Computed values

## Sr₂CuO₄ (I4/mmm), (001) surface, 12.4 Å thick film
DFT-PBE results
avg. NN distance rNN: 2.119 angstrom
separation of the film's two opposite outermost atomic planes: 10.10 angstrom
minimum distance between any two atoms: 1.946 angstrom

## BiSb₃Te₆, neutral Sb vacancy (V_{Sb}) (site 2 of 3) in a sheet, periodic cell with 20 atoms
DFT (LDA) results
remark: doubtful: the moment doesn't fit the electron count, so bands are partly filled on this k-mesh
net magnetic moment of the simulation cell (spin only): 0.778 μ_B
maximum spin magnetic moment on a single atom: 0.101 μ_B

## MnCo₃ (Pmmm)
DFT-PBE results
ΔEf: 0.1 eV/atom

## ordered InAs₀.₈Sb₀.₂ (R3m)
SevenNet-0 (machine-learned potential) results
B0: 39 GPa

## Sr2TiSnO6 (I4/m), (100) surface, 5.6 Å film
DFT-PBEsol results
avg. NN distance rNN: 2.006 angstrom
separation of the film's two opposite outermost atomic planes: 4.776 angstrom
minimum distance between any two atoms: 1.753 angstrom

## half-Heusler ZrCoBi, (110) surface, 8.7 Å thick film
DFT-PBEsol results
avg. NN distance rNN: 2.527 angstrom
separation of the film's two opposite outermost atomic planes: 7.034 angstrom
minimum distance between any two atoms: 2.387 angstrom

## ordered Hf₀.₅Ti₀.₅Si₂ (F222), Bi dopant on a Si site (Bi_{Si}) (14-fold site), substitution level 1/24
DFT-r2SCAN results
density of electronic states g(E) within roughly 0.4 eV on either side of the Fermi level: 0.300 states/eV per atom

## HfTiO4 (Pc), (010) surface, 5.3 Å film
DFT-PBEsol results
avg. NN distance rNN: 1.872 angstrom
separation of the film's two opposite outermost atomic planes: 4.372 angstrom
minimum distance between any two atoms: 1.811 angstrom

## Nb₂Co₂NiPtSi₄ (C222)
DFT-PBEsol results
average volume per atom: 13 Å³/atom

## In4GaPAs4 (I-4m2)
AM05 results
remark: doubtful
single-crystal elastic constant C44: 38.45 GPa
ν (Hill average): 0.285
empirical-model Hv: 4.416 GPa
vL (polycrystal): 4.297 km/s
transverse acoustic velocity vT in polycrystalline form: 2.358 km/s
Debye temperature derived from elastic moduli: 260.4 K

## ordered Sc₀.₅In₀.₅N (P4/mmm), (110) surface, 4.6 Å thick film
PET-OMat-S (machine-learned potential) results
specific surface energy: 0.8 J/m²

## cubic perovskite potassium magnesium fluoride
DFT-PBEsol results
computed largest energy gap near the Fermi level: 7.130 eV
computed occupied-unoccupied gap: 7.130 eV

## TaMoN₂ (P6̄m2), Ti dopant on a Ta site (Ti_{Ta}), substitution level 1/9
DFT-PBE results
remark: doubtful: it includes the strain energy of another functional's geometry
substitution energy E_sub: -1.6 eV

## RbAuI2Br (P-1)
PW91 results
remark: doubtful: it includes the strain energy of another functional's geometry
RbAuI₃–RbAuBr₃ mixing energy (C2/m endmembers as reference): 2.507 meV atom⁻¹

## ilmenite-type zinc metastannate, (0001) surface, 19.1 Å thick film
rigid-ion Morse (force field) results
specific surface energy: 0.9 J/m²

## A7 antimony, substitutional Pb impurity (Pb_{Sb}), 3.12% Pb doping, -1% biaxial strain in the (0001) plane
DFT-PBEsol results
density of electronic states g(E) within roughly 0.4 eV on either side of the Fermi level: 0.274 states/eV per atom